Al6 O12 Te1(100) surface (C2/m) by r²SCAN (remark: may be polar) => surface energy 1.52 J/m²
Mg1 N4 Nb2 Zn1 (R3m) by r²SCAN => volume 10.9 Å³ per atom
F8 N3 O5 Ti8 (P4/mmm) by r²SCAN => volume 10.7 Å³ per atom
Ba1 F6 Ni2 (P4/m) by r2SCAN+U => density 4.90 g/cm³, energy above competing phases 41 meV/atom
Mo1 O6 W1 Zn1 (P4_2nm) by HSE => theoretical band gap 1.84 eV
Cr1 Ge1 O3 (P-31m) by r²SCAN => largest atomic moment 2.36 μB, magnetisation 0.00 T, lead of parallel spins over the best other order -93 meV per magnetic atom
B1 LuS by r²SCAN => net moment 0.00 μB per atom
half-Heusler MgAgSb(311) surface by r²SCAN (remark: may be polar) => surface energy 0.62 J/m²
Li2Ga3AlAs2Te4 (P-4m2) by r²SCAN => electronic permittivity by r2SCAN 7.58
Ba3 S8 V2 (R-3m) by HSEsol => volume 25.1 Å³ per atom
Bi4 F9 Mg2 Na1 O4 (Cmc2_1) by HSEsol => net moment 0.00 μB per atom
Ga1 In1 O2 (I4/mcm) by HSE06+D3 => theoretical band gap 1.19 eV